Simulation summary

gaseous W(C2H4)(CO)5⁻, doublet, in loosely held pieces, anion of: pentacarbonyl(ethylene)tungsten; ωB97X-D3(BJ); Hirshfeld partial charge on tungsten: -0.02 e; Hirshfeld spin population ρ_spin(W): 0.28